Relaxed structures from a DFT study of Ta substituting for Al at the (211) twin boundary in θ-CuAl2

They can include metastable forms and reference structures, such as a clean host or a free molecule. Learned potentials proposed many of the starting structures, and made any amorphous part.

A periodic cell (Al95Cu48Ta), relaxed in r2SCAN with the first 24 atoms held:
144
Lattice="6.8402 -4.8015 0 1.689 9.603 0 0 0 28.1067" pbc="T T T"
Cu 1.464 2.077 0.713
Cu 2.308 6.878 0.713
Al 4.456 -0.753 1.02
Al 5.3 4.048 1.02
Al 5.98 -3.622 1.318
Al 6.825 1.18 1.318
Al 1.536 -0.371 1.495
Al 2.381 4.43 1.495
Al 3.8 1.877 1.702
Al 4.644 6.678 1.702
Cu 6.787 -1.255 1.821
Cu 7.631 3.546 1.821
Cu 1.587 2.341 26.371
Cu 2.431 7.142 26.371
Al 5.429 0.671 26.752
Al 6.273 5.473 26.752
Al 0.71 0.084 27.033
Al 1.554 4.885 27.033
Al 2.979 -1.721 27.088
Al 3.823 3.08 27.088
Al 6.177 -1.979 27.387
Al 7.022 2.823 27.387
Cu 3.087 0.707 27.653
Cu 3.932 5.509 27.653
Cu 5.325 0.293 3.053
Cu 6.172 5.095 3.054
Al 1.456 2.053 3.262
Al 2.303 6.85 3.264
Al 5.316 -2.194 3.709
Al 3.003 -0.578 3.671
Al 6.15 2.609 3.708
Al 3.849 4.227 3.678
Al 7.637 -0.092 4.002
Al 8.483 4.708 4.004
Cu 3.798 1.747 4.237
Cu 4.655 6.554 4.242
Cu 2.298 3.204 5.409
Cu 3.147 8.014 5.396
Al 5.298 0.203 5.597
Al 6.152 5.025 5.611
Al 6.799 -2.442 5.932
Al 7.653 2.359 5.921
Al 2.315 0.738 6.075
Al 3.163 5.545 6.057
Al 4.661 2.895 6.324
Al 3.807 -1.912 6.362
Cu 7.639 -0.117 6.541
Cu 8.491 4.687 6.548
Cu 5.32 -3.438 7.739
Cu 6.133 1.345 7.696
Al 2.279 3.132 7.945
Al 3.152 7.951 7.953
Al 3.799 0.491 8.318
Al 6.966 3.678 8.326
Al 4.656 5.3 8.272
Al 6.156 -1.113 8.383
Al 1.644 5.831 8.645
Al 0.803 0.984 8.704
Cu 3.801 -1.983 8.925
Cu 4.634 2.814 8.858
Cu 3.128 4.276 10.017
Cu 2.314 -0.544 10.135
Al 6.161 1.339 10.232
Al 5.269 -3.555 10.272
Al 1.632 8.207 10.519
Al 0.844 3.397 10.627
Al 3.203 1.844 10.796
Al 3.987 6.537 10.75
Al 4.674 -0.786 11.009
Al 5.437 3.963 11.037
Cu 0.782 0.9 11.233
Cu 1.612 5.748 11.18
Cu 6.053 -2.368 12.325
Cu 6.99 2.477 12.314
Al 2.269 -0.655 12.702
Ta 3.155 4.148 12.71
Al 4.767 1.763 13.05
Al 7.916 4.722 13.018
Al 5.485 6.476 13.023
Al 7.111 -0.1 13.063
Al 1.514 1.981 13.301
Al 2.384 6.755 13.324
Cu 4.632 -0.698 13.57
Cu 5.591 4.104 13.665
Cu 6.255 -2.05 14.781
Cu 7.102 2.654 14.786
Al 3.252 0.734 15.071
Al 4.066 5.534 15.089
Al 1.83 3.626 15.27
Al 2.587 8.38 15.393
Al 6.169 0.354 15.589
Al 7.039 5.158 15.57
Al 3.888 -1.905 15.744
Al 4.719 2.914 15.738
Cu 0.918 1.238 15.834
Cu 1.749 6.048 15.951
Cu 2.38 -0.305 17.119
Cu 3.209 4.501 17.149
Al 6.234 -2.069 17.316
Al 7.074 2.743 17.345
Al 2.384 2.182 17.718
Al 5.543 5.362 17.735
Al 4.69 0.559 17.754
Al 3.239 6.979 17.793
Al 0.068 0.093 18.053
Al 0.894 4.857 18.091
Cu 3.887 -1.779 18.301
Cu 4.734 3.036 18.303
Cu 5.405 -3.218 19.474
Cu 6.244 1.583 19.479
Al 2.403 -0.221 19.669
Al 3.243 4.577 19.686
Al 0.907 2.438 19.978
Al 1.737 7.232 20.008
Al 5.387 -0.754 20.116
Al 6.229 4.052 20.123
Al 3.894 1.895 20.421
Al 4.736 6.697 20.422
Cu 0.058 0.11 20.617
Cu 0.894 4.907 20.642
Cu 2.399 3.436 21.793
Cu 3.243 8.247 21.793
Al 5.41 -3.14 22.024
Al 6.247 1.661 22.03
Al 3.905 -0.498 22.356
Al 1.569 1.115 22.416
Al 4.745 4.302 22.36
Al 2.414 5.917 22.416
Al 6.893 -1.007 22.768
Al 7.736 3.794 22.759
Cu 3.908 1.969 22.967
Cu 4.752 6.775 22.962
Cu 5.396 0.532 24.179
Cu 6.243 5.333 24.17
Al 2.413 3.499 24.327
Al 3.252 8.302 24.324
Al 6.893 -3.395 24.61
Al 7.738 1.408 24.609
Al 4.526 -1.797 24.817
Al 5.368 3.006 24.815
Al 3.067 0.804 25.091
Al 3.911 5.603 25.086
Cu 6.907 -0.912 25.312
Cu 7.748 3.89 25.314

A periodic cell (Al95Cu48Ta), relaxed in r2SCAN with the first 24 atoms held:
144
Lattice="6.8402 -4.8015 0 1.689 9.603 0 0 0 28.1067" pbc="T T T"
Cu 1.464 2.077 0.713
Cu 2.308 6.878 0.713
Al 4.456 -0.753 1.02
Al 5.3 4.048 1.02
Al 5.98 -3.622 1.318
Al 6.825 1.18 1.318
Al 1.536 -0.371 1.495
Al 2.381 4.43 1.495
Al 3.8 1.877 1.702
Al 4.644 6.678 1.702
Cu 6.787 -1.255 1.821
Cu 7.631 3.546 1.821
Cu 1.587 2.341 26.371
Cu 2.431 7.142 26.371
Al 5.429 0.671 26.752
Al 6.273 5.473 26.752
Al 0.71 0.084 27.033
Al 1.554 4.885 27.033
Al 2.979 -1.721 27.088
Al 3.823 3.08 27.088
Al 6.177 -1.979 27.387
Al 7.022 2.823 27.387
Cu 3.087 0.707 27.653
Cu 3.932 5.509 27.653
Cu 5.331 0.294 3.056
Cu 6.174 5.094 3.056
Al 1.462 2.056 3.265
Al 2.306 6.859 3.264
Al 5.318 -2.189 3.707
Al 3.011 -0.57 3.671
Al 6.163 2.612 3.71
Al 3.855 4.229 3.673
Al 7.644 -0.091 4.003
Al 8.487 4.716 4.005
Cu 3.814 1.757 4.238
Cu 4.66 6.561 4.238
Cu 2.308 3.214 5.403
Cu 3.154 8.025 5.394
Al 5.311 0.221 5.609
Al 6.157 5.03 5.616
Al 6.812 -2.428 5.923
Al 7.661 2.376 5.927
Al 3.171 5.555 6.049
Al 2.331 0.749 6.063
Al 4.67 2.902 6.342
Al 3.821 -1.896 6.35
Cu 7.661 -0.103 6.555
Cu 8.508 4.702 6.562
Cu 5.333 -3.429 7.732
Cu 6.168 1.366 7.721
Al 2.322 3.153 7.953
Al 3.179 7.971 7.954
Al 3.823 0.508 8.29
Al 7.011 3.692 8.348
Al 4.677 5.32 8.262
Al 6.158 -1.103 8.358
Al 0.848 1.015 8.695
Al 1.689 5.841 8.66
Cu 3.823 -1.962 8.903
Cu 4.676 2.845 8.887
Cu 2.35 -0.519 10.133
Cu 3.198 4.312 10.054
Al 5.352 -3.477 10.266
Al 6.161 1.317 10.27
Al 0.875 3.427 10.532
Al 1.685 8.228 10.551
Al 3.218 1.828 10.708
Al 4.071 6.621 10.749
Al 4.689 -0.814 11.017
Al 5.543 4.009 11.003
Cu 0.848 0.934 11.241
Cu 1.691 5.763 11.204
Cu 6.227 -2.302 12.322
Cu 6.981 2.451 12.325
Al 3.215 4.243 12.617
Al 2.405 -0.564 12.802
Al 7.887 4.749 12.96
Al 5.667 6.556 13.006
Al 7.234 -0.106 13.054
Al 4.714 1.773 13.051
Al 1.698 2.001 13.269
Al 2.454 6.863 13.252
Cu 4.769 -0.687 13.565
Cu 5.524 4.144 13.564
Cu 6.31 -2.087 14.775
Cu 7.223 2.826 14.751
Al 4.138 5.612 15.063
Ta 3.294 0.851 15.194
Al 2.76 8.472 15.289
Al 1.858 3.501 15.376
Al 6.128 0.433 15.485
Al 7 5.205 15.543
Al 4.821 3.026 15.726
Al 3.928 -1.799 15.762
Cu 1.765 6.015 15.811
Cu 0.82 1.224 16.027
Cu 3.225 4.545 17.125
Cu 2.303 -0.345 17.262
Al 7.103 2.736 17.308
Al 6.212 -2.091 17.377
Al 4.669 0.532 17.717
Al 5.532 5.373 17.737
Al 2.397 2.177 17.784
Al 3.186 6.97 17.806
Al 0.897 4.875 18.033
Al 6.836 -4.758 18.144
Cu 3.887 -1.791 18.342
Cu 4.739 3.048 18.296
Cu 6.217 1.566 19.437
Cu 5.368 -3.236 19.53
Al 2.369 -0.258 19.734
Al 3.215 4.572 19.662
Al 0.877 2.413 19.992
Al 1.709 7.224 20.021
Al 5.369 -0.76 20.125
Al 6.217 4.033 20.132
Al 3.873 1.894 20.396
Al 4.714 6.67 20.455
Cu 0.873 4.892 20.604
Cu 0.023 0.095 20.676
Cu 2.381 3.427 21.779
Cu 3.224 8.227 21.817
Al 6.229 1.644 21.999
Al 5.386 -3.152 22.06
Al 3.887 -0.512 22.356
Al 1.552 1.108 22.422
Al 4.726 4.298 22.371
Al 2.387 5.898 22.41
Al 6.884 -1.011 22.76
Al 7.709 3.774 22.777
Cu 3.897 1.964 22.954
Cu 4.731 6.763 22.987
Cu 5.387 0.527 24.162
Cu 6.225 5.325 24.188
Al 2.4 3.49 24.314
Al 3.249 8.31 24.337
Al 6.883 -3.398 24.62
Al 7.729 1.406 24.608
Al 4.519 -1.798 24.823
Al 5.358 2.996 24.817
Al 3.069 0.802 25.096
Al 3.898 5.591 25.097
Cu 6.9 -0.91 25.311
Cu 7.745 3.885 25.314

A slab (Al95Cu48Ta), relaxed in r2SCAN with the first 24 atoms held:
144
Lattice="6.8402 -4.8015 0 1.689 9.603 0 0 0 39.64" pbc="T T F"
Cu 1.571 2.317 17.955
Cu 2.416 7.118 17.955
Al 5.417 0.649 18.338
Al 6.262 5.45 18.338
Al 0.703 0.057 18.611
Al 1.547 4.858 18.611
Al 2.96 -1.743 18.666
Al 3.805 3.059 18.666
Al 6.166 -2.003 18.966
Al 7.01 2.799 18.966
Cu 3.075 0.682 19.226
Cu 3.92 5.484 19.226
Cu 1.445 2.041 20.403
Cu 2.289 6.843 20.403
Al 4.431 -0.789 20.708
Al 5.276 4.013 20.708
Al 5.963 -3.666 20.989
Al 6.808 1.135 20.989
Al 1.511 -0.405 21.178
Al 2.356 4.396 21.178
Al 3.778 1.839 21.382
Al 4.623 6.64 21.382
Cu 6.763 -1.296 21.505
Cu 7.607 3.505 21.505
Cu 6.273 -1.971 6.475
Cu 7.118 2.83 6.474
Al 3.361 1.13 6.881
Al 4.205 5.93 6.88
Al 6.204 0.479 6.976
Al 1.709 3.537 7.05
Al 7.049 5.279 6.979
Al 2.554 8.338 7.049
Al 4.052 -1.523 7.243
Al 4.897 3.28 7.241
Cu 0.913 1.221 7.469
Cu 1.758 6.023 7.469
Cu 2.391 -0.256 8.717
Cu 3.235 4.546 8.719
Al 6.267 -2.08 8.966
Al 7.111 2.722 8.964
Al 4.766 0.571 9.296
Al 5.611 5.373 9.297
Al 2.397 2.204 9.423
Al 3.242 7.007 9.421
Al 0.069 0.076 9.652
Al 0.914 4.879 9.652
Cu 3.917 -1.744 9.846
Cu 4.761 3.058 9.845
Cu 5.396 -3.216 11.069
Cu 6.241 1.586 11.067
Al 2.409 -0.235 11.266
Al 3.254 4.567 11.268
Al 0.892 2.429 11.589
Al 1.736 7.231 11.588
Al 5.387 -0.743 11.684
Al 6.232 4.057 11.684
Al 3.904 1.906 11.99
Al 4.749 6.71 11.991
Cu 0.053 0.098 12.215
Cu 0.898 4.9 12.215
Cu 2.397 3.429 13.382
Cu 3.241 8.232 13.38
Al 5.398 -3.158 13.614
Al 6.244 1.643 13.612
Al 3.896 -0.513 13.929
Al 4.74 4.29 13.931
Al 1.565 1.106 13.998
Al 2.409 5.908 13.997
Al 6.889 -1.024 14.343
Al 7.733 3.778 14.343
Cu 3.904 1.957 14.548
Cu 4.747 6.76 14.55
Cu 5.388 0.512 15.748
Cu 6.232 5.314 15.748
Al 2.402 3.475 15.912
Al 3.246 8.276 15.912
Al 6.879 -3.41 16.191
Al 7.724 1.391 16.191
Al 4.512 -1.812 16.403
Al 5.357 2.988 16.404
Al 3.059 0.783 16.671
Al 3.904 5.586 16.67
Cu 6.893 -0.929 16.896
Cu 7.739 3.872 16.894
Cu 5.304 0.258 22.741
Cu 6.144 5.054 22.736
Al 1.44 2.01 22.946
Al 2.284 6.821 22.953
Al 5.277 -2.233 23.365
Al 2.975 -0.616 23.36
Al 6.134 2.573 23.382
Al 3.822 4.182 23.367
Al 7.629 -0.133 23.661
Al 8.465 4.671 23.698
Cu 3.783 1.712 23.933
Cu 4.63 6.509 23.935
Cu 2.272 3.169 25.108
Cu 3.133 7.971 25.11
Al 5.28 0.178 25.283
Al 6.134 4.956 25.283
Al 6.766 -2.507 25.536
Al 7.642 2.334 25.615
Al 2.285 0.713 25.747
Al 3.141 5.501 25.762
Al 3.789 -1.96 26.041
Al 4.619 2.861 26.045
Cu 7.628 -0.132 26.188
Cu 8.481 4.65 26.275
Cu 5.285 -3.521 27.417
Cu 6.13 1.33 27.383
Al 2.296 3.106 27.675
Al 3.124 7.904 27.677
Al 5.987 -1.128 27.797
Al 3.751 0.472 27.953
Al 4.659 5.228 28.002
Al 6.999 3.615 28.063
Al 0.824 0.962 28.428
Al 1.63 5.747 28.388
Cu 3.783 -2.039 28.573
Cu 4.674 2.76 28.606
Cu 2.355 -0.575 29.817
Cu 3.171 4.267 29.799
Al 5.314 -3.552 30.032
Ta 7.419 -1.399 30.006
Al 6.145 1.221 30.015
Al 3.046 1.804 30.304
Al 1.657 8.172 30.254
Al 4.046 6.562 30.386
Al 4.675 -0.934 30.734
Al 5.512 3.879 30.709
Cu 1.648 5.769 30.941
Cu 0.76 0.838 30.982
Cu 6.972 2.369 32.248
Cu 6.117 -2.472 32.276
Al 2.477 -0.345 32.42
Al 3.237 4.442 32.381
Al 6.972 -0.158 32.545
Al 4.561 1.615 32.616
Al 1.725 2.307 32.698
Al 7.755 4.674 32.683
Al 5.43 6.441 32.749
Al 2.596 7.113 32.803
Cu 4.688 -0.803 33.236
Cu 5.449 3.977 33.182

A slab (Al95Cu48Ta), relaxed in r2SCAN with the first 24 atoms held:
144
Lattice="6.8402 -4.8015 0 1.689 9.603 0 0 0 39.64" pbc="T T F"
Cu 1.571 2.317 17.955
Cu 2.416 7.118 17.955
Al 5.417 0.649 18.338
Al 6.262 5.45 18.338
Al 0.703 0.057 18.611
Al 1.547 4.858 18.611
Al 2.96 -1.743 18.666
Al 3.805 3.059 18.666
Al 6.166 -2.003 18.966
Al 7.01 2.799 18.966
Cu 3.075 0.682 19.226
Cu 3.92 5.484 19.226
Cu 1.445 2.041 20.403
Cu 2.289 6.843 20.403
Al 4.431 -0.789 20.708
Al 5.276 4.013 20.708
Al 5.963 -3.666 20.989
Al 6.808 1.135 20.989
Al 1.511 -0.405 21.178
Al 2.356 4.396 21.178
Al 3.778 1.839 21.382
Al 4.623 6.64 21.382
Cu 6.763 -1.296 21.505
Cu 7.607 3.505 21.505
Cu 6.272 -1.974 6.476
Cu 7.115 2.827 6.476
Al 3.357 1.124 6.879
Al 4.203 5.926 6.882
Al 6.202 0.475 6.979
Al 1.708 3.534 7.049
Al 7.047 5.276 6.981
Al 2.551 8.335 7.05
Al 4.051 -1.527 7.245
Al 4.894 3.273 7.245
Cu 0.911 1.219 7.47
Cu 1.756 6.02 7.469
Cu 2.389 -0.259 8.718
Cu 3.234 4.543 8.72
Al 6.266 -2.082 8.967
Al 7.11 2.719 8.966
Al 4.765 0.569 9.297
Al 5.609 5.37 9.299
Al 2.396 2.202 9.421
Al 3.24 7.003 9.421
Al 0.068 0.075 9.652
Al 0.913 4.876 9.653
Cu 3.915 -1.746 9.847
Cu 4.759 3.055 9.847
Cu 5.395 -3.219 11.07
Cu 6.24 1.583 11.07
Al 2.408 -0.237 11.268
Al 3.253 4.564 11.269
Al 0.892 2.425 11.589
Al 1.736 7.227 11.588
Al 5.386 -0.746 11.684
Al 6.23 4.055 11.685
Al 3.903 1.904 11.992
Al 4.748 6.706 11.992
Cu 0.053 0.095 12.216
Cu 0.896 4.896 12.217
Cu 2.396 3.426 13.382
Cu 3.241 8.228 13.381
Al 5.397 -3.162 13.613
Al 6.242 1.64 13.615
Al 3.895 -0.515 13.93
Al 4.739 4.286 13.93
Al 1.564 1.103 14
Al 2.409 5.905 13.998
Al 6.887 -1.028 14.344
Al 7.733 3.775 14.345
Cu 3.902 1.956 14.551
Cu 4.747 6.758 14.552
Cu 5.386 0.509 15.749
Cu 6.231 5.31 15.747
Al 2.401 3.474 15.912
Al 3.247 8.275 15.912
Al 6.877 -3.412 16.193
Al 7.723 1.389 16.192
Al 4.512 -1.815 16.405
Al 5.357 2.986 16.404
Al 3.059 0.782 16.673
Al 3.905 5.584 16.673
Cu 6.894 -0.931 16.894
Cu 7.739 3.871 16.895
Cu 5.307 0.256 22.74
Cu 6.148 5.059 22.741
Al 1.436 2.014 22.952
Al 2.27 6.813 22.955
Al 5.284 -2.228 23.383
Al 2.979 -0.607 23.369
Al 6.124 2.573 23.378
Al 3.821 4.189 23.363
Al 7.612 -0.143 23.704
Al 8.451 4.683 23.693
Cu 3.775 1.718 23.91
Cu 4.62 6.526 23.916
Cu 2.273 3.16 25.114
Cu 3.093 7.991 25.068
Al 5.263 0.167 25.29
Al 6.123 5.005 25.289
Al 6.759 -2.467 25.631
Al 7.621 2.323 25.615
Al 3.103 5.526 25.716
Al 2.293 0.7 25.761
Al 3.749 -1.93 26.039
Al 4.634 2.873 26
Cu 7.617 -0.166 26.261
Cu 8.458 4.671 26.265
Cu 5.263 -3.464 27.43
Cu 6.081 1.318 27.371
Al 3.064 7.921 27.632
Al 2.259 3.1 27.694
Al 4.587 5.3 27.924
Al 3.731 0.49 28.019
Al 6.911 3.657 28
Al 6.061 -1.137 28.06
Al 0.75 0.998 28.447
Al 1.527 5.816 28.373
Cu 4.61 2.868 28.512
Cu 3.703 -1.992 28.555
Cu 3.04 4.347 29.74
Cu 2.131 -0.588 29.824
Al 5.129 -3.533 29.985
Al 5.991 1.298 29.968
Al 0.744 3.398 30.279
Al 8.279 3.426 30.259
Al 3.83 6.589 30.284
Ta 3.174 1.768 30.445
Al 4.489 -0.814 30.659
Al 5.319 3.87 30.734
Cu 1.434 5.788 30.935
Cu 0.59 0.943 30.957
Cu 5.908 -2.311 32.137
Cu 6.895 2.484 32.329
Al 3.06 4.316 32.309
Al 2.325 -0.211 32.457
Al 5.251 6.582 32.629
Al 6.879 -0.061 32.672
Al 7.641 4.821 32.687
Al 2.517 7.161 32.706
Al 4.509 1.804 32.814
Al 1.444 2.306 32.861
Cu 4.545 -0.652 33.212
Cu 5.332 4.158 33.23

A slab (Al95Cu48Ta), relaxed in r2SCAN with the first 24 atoms held:
144
Lattice="6.8402 -4.8015 0 1.689 9.603 0 0 0 39.64" pbc="T T F"
Cu 1.571 2.317 17.955
Cu 2.416 7.118 17.955
Al 5.417 0.649 18.338
Al 6.262 5.45 18.338
Al 0.703 0.057 18.611
Al 1.547 4.858 18.611
Al 2.96 -1.743 18.666
Al 3.805 3.059 18.666
Al 6.166 -2.003 18.966
Al 7.01 2.799 18.966
Cu 3.075 0.682 19.226
Cu 3.92 5.484 19.226
Cu 1.445 2.041 20.403
Cu 2.289 6.843 20.403
Al 4.431 -0.789 20.708
Al 5.276 4.013 20.708
Al 5.963 -3.666 20.989
Al 6.808 1.135 20.989
Al 1.511 -0.405 21.178
Al 2.356 4.396 21.178
Al 3.778 1.839 21.382
Al 4.623 6.64 21.382
Cu 6.763 -1.296 21.505
Cu 7.607 3.505 21.505
Cu 6.27 -1.974 6.476
Cu 7.115 2.827 6.476
Al 3.357 1.127 6.882
Al 4.203 5.929 6.883
Al 6.201 0.476 6.978
Al 7.047 5.277 6.98
Al 2.55 8.335 7.05
Al 1.705 3.534 7.051
Al 4.05 -1.525 7.245
Al 4.894 3.276 7.244
Cu 0.91 1.218 7.47
Cu 1.755 6.02 7.469
Cu 2.388 -0.258 8.719
Cu 3.232 4.543 8.718
Al 6.265 -2.082 8.967
Al 7.109 2.719 8.966
Al 4.765 0.569 9.298
Al 5.607 5.37 9.299
Al 2.394 2.202 9.422
Al 3.239 7.004 9.422
Al 0.067 0.074 9.652
Al 0.912 4.877 9.654
Cu 3.914 -1.746 9.847
Cu 4.758 3.055 9.847
Cu 5.394 -3.218 11.069
Cu 6.239 1.583 11.07
Al 2.406 -0.237 11.267
Al 3.252 4.565 11.267
Al 0.89 2.426 11.589
Al 1.735 7.228 11.589
Al 5.386 -0.747 11.685
Al 6.23 4.055 11.685
Al 3.902 1.904 11.992
Al 4.747 6.706 11.992
Cu 0.051 0.096 12.216
Cu 0.897 4.897 12.217
Cu 2.395 3.427 13.381
Cu 3.24 8.227 13.381
Al 5.397 -3.161 13.614
Al 6.241 1.64 13.615
Al 3.895 -0.516 13.931
Al 4.738 4.286 13.931
Al 1.563 1.103 13.998
Al 2.408 5.905 13.999
Al 6.886 -1.027 14.343
Al 7.732 3.774 14.344
Cu 3.901 1.955 14.55
Cu 4.747 6.757 14.551
Cu 5.385 0.509 15.749
Cu 6.23 5.309 15.748
Al 2.401 3.474 15.912
Al 3.245 8.275 15.912
Al 6.878 -3.413 16.192
Al 7.721 1.388 16.193
Al 4.511 -1.816 16.405
Al 5.356 2.986 16.403
Al 3.057 0.782 16.672
Al 3.904 5.582 16.672
Cu 6.893 -0.932 16.894
Cu 7.738 3.871 16.896
Cu 5.308 0.251 22.736
Cu 6.154 5.057 22.742
Al 1.438 2.014 22.947
Al 2.28 6.812 22.946
Al 5.288 -2.232 23.386
Al 2.982 -0.62 23.356
Al 6.135 2.566 23.384
Al 3.83 4.183 23.358
Al 7.622 -0.132 23.693
Al 8.457 4.669 23.689
Cu 3.784 1.715 23.906
Cu 4.626 6.507 23.929
Cu 2.283 3.168 25.096
Cu 3.107 7.962 25.08
Al 5.296 0.186 25.284
Al 6.117 4.979 25.3
Al 6.775 -2.472 25.615
Al 7.619 2.316 25.621
Al 2.261 0.702 25.697
Al 3.144 5.5 25.765
Al 3.785 -1.933 26.022
Al 4.639 2.838 26.024
Cu 7.634 -0.142 26.248
Cu 8.453 4.646 26.242
Cu 5.271 -3.475 27.419
Cu 6.13 1.327 27.435
Al 2.288 3.149 27.64
Al 3.115 7.901 27.626
Al 3.764 0.441 27.829
Al 6.097 -1.131 28.003
Al 6.962 3.647 28.045
Al 4.643 5.267 28.006
Al 0.758 0.995 28.329
Al 1.668 5.77 28.399
Cu 3.777 -1.963 28.58
Cu 4.627 2.783 28.604
Cu 2.231 -0.565 29.753
Cu 3.195 4.231 29.888
Al 5.282 -3.386 29.989
Al 6.276 1.388 29.992
Al 2.884 1.761 30.043
Al 0.711 3.525 30.178
Al 1.637 8.229 30.238
Al 4.077 6.577 30.366
Al 4.652 -0.716 30.665
Al 5.636 4.03 30.673
Cu 0.692 1.008 30.85
Cu 1.732 5.761 31.002
Ta 4.496 1.875 32.122
Cu 6.188 -2.256 32.189
Cu 7.15 2.532 32.192
Al 2.403 -0.108 32.374
Al 3.491 4.617 32.477
Al 6.785 0.131 32.558
Al 1.786 2.544 32.587
Al 7.974 4.828 32.697
Al 5.558 6.561 32.755
Al 2.743 7.239 32.768
Cu 4.591 -0.66 33.117
Cu 5.696 4.111 33.191

A slab (Al95Cu48Ta), relaxed in r2SCAN with the first 24 atoms held:
144
Lattice="6.8402 -4.8015 0 1.689 9.603 0 0 0 39.64" pbc="T T F"
Cu 1.571 2.317 17.955
Cu 2.416 7.118 17.955
Al 5.417 0.649 18.338
Al 6.262 5.45 18.338
Al 0.703 0.057 18.611
Al 1.547 4.858 18.611
Al 2.96 -1.743 18.666
Al 3.805 3.059 18.666
Al 6.166 -2.003 18.966
Al 7.01 2.799 18.966
Cu 3.075 0.682 19.226
Cu 3.92 5.484 19.226
Cu 1.445 2.041 20.403
Cu 2.289 6.843 20.403
Al 4.431 -0.789 20.708
Al 5.276 4.013 20.708
Al 5.963 -3.666 20.989
Al 6.808 1.135 20.989
Al 1.511 -0.405 21.178
Al 2.356 4.396 21.178
Al 3.778 1.839 21.382
Al 4.623 6.64 21.382
Cu 6.763 -1.296 21.505
Cu 7.607 3.505 21.505
Cu 6.272 -1.972 6.479
Cu 7.116 2.83 6.479
Al 3.36 1.129 6.886
Al 4.204 5.931 6.884
Al 6.204 0.477 6.984
Al 7.048 5.28 6.982
Al 1.707 3.536 7.054
Al 2.551 8.338 7.054
Al 4.051 -1.523 7.246
Al 4.896 3.279 7.247
Cu 0.912 1.221 7.473
Cu 1.756 6.023 7.473
Cu 2.389 -0.256 8.722
Cu 3.234 4.545 8.722
Al 6.265 -2.08 8.969
Al 7.11 2.721 8.97
Al 4.764 0.57 9.302
Al 5.61 5.372 9.3
Al 2.396 2.204 9.426
Al 3.24 7.005 9.425
Al 0.068 0.076 9.655
Al 0.912 4.878 9.654
Cu 3.915 -1.745 9.848
Cu 4.76 3.057 9.849
Cu 5.395 -3.217 11.071
Cu 6.24 1.585 11.072
Al 2.408 -0.235 11.27
Al 3.252 4.566 11.269
Al 0.891 2.427 11.592
Al 1.735 7.229 11.591
Al 5.386 -0.745 11.687
Al 6.23 4.057 11.687
Al 3.903 1.906 11.993
Al 4.747 6.707 11.993
Cu 0.052 0.097 12.218
Cu 0.897 4.898 12.218
Cu 2.396 3.428 13.382
Cu 3.241 8.23 13.382
Al 5.397 -3.161 13.615
Al 6.242 1.642 13.616
Al 3.895 -0.514 13.931
Al 4.739 4.288 13.933
Al 1.565 1.105 14
Al 2.411 5.906 13.999
Al 6.888 -1.026 14.344
Al 7.733 3.776 14.345
Cu 3.902 1.957 14.553
Cu 4.747 6.759 14.552
Cu 5.387 0.509 15.747
Cu 6.231 5.311 15.749
Al 2.401 3.475 15.912
Al 3.246 8.277 15.913
Al 6.878 -3.412 16.192
Al 7.723 1.39 16.193
Al 4.512 -1.815 16.405
Al 5.357 2.987 16.406
Al 3.06 0.781 16.673
Al 3.904 5.584 16.672
Cu 6.893 -0.93 16.896
Cu 7.739 3.872 16.895
Cu 5.305 0.253 22.745
Cu 6.149 5.053 22.738
Al 1.436 2.016 22.948
Al 2.283 6.813 22.942
Al 5.29 -2.234 23.39
Al 2.982 -0.62 23.352
Al 6.132 2.569 23.385
Al 3.828 4.186 23.357
Al 7.616 -0.127 23.685
Al 8.46 4.672 23.682
Cu 3.781 1.71 23.922
Cu 4.632 6.513 23.923
Cu 2.277 3.182 25.077
Cu 3.117 7.969 25.079
Al 5.263 0.165 25.301
Al 6.12 4.975 25.292
Al 6.779 -2.476 25.625
Al 7.621 2.322 25.623
Al 2.277 0.71 25.732
Al 3.126 5.51 25.745
Al 3.776 -1.96 26.039
Al 4.624 2.862 26.037
Cu 7.61 -0.145 26.241
Cu 8.454 4.651 26.212
Cu 5.27 -3.507 27.436
Cu 6.099 1.323 27.402
Al 2.312 3.178 27.629
Al 3.1 7.925 27.641
Al 6.091 -1.153 28.033
Al 3.779 0.484 27.975
Al 6.974 3.62 28.033
Al 4.611 5.279 27.99
Al 0.809 1.032 28.267
Al 1.602 5.8 28.381
Cu 3.762 -2.013 28.58
Cu 4.628 2.823 28.607
Cu 2.234 -0.501 29.729
Cu 3.135 4.292 29.816
Al 5.231 -3.522 30.002
Al 6.082 1.299 29.984
Al 0.76 3.481 30.217
Al 1.575 8.248 30.258
Al 3.115 1.811 30.373
Al 3.901 6.634 30.363
Al 4.522 -0.793 30.638
Cu 0.747 1.078 30.737
Al 5.441 3.952 30.806
Cu 1.551 5.759 30.911
Cu 5.95 -2.249 32.076
Cu 6.842 2.372 32.218
Al 2.184 -0.323 32.381
Al 3.038 4.306 32.44
Ta 7.736 4.822 32.514
Al 6.807 -0.038 32.569
Al 5.34 6.436 32.694
Al 4.395 1.74 32.782
Al 2.415 7.105 32.82
Al 1.365 2.208 32.899
Cu 4.458 -0.705 33.133
Cu 5.346 4.018 33.234
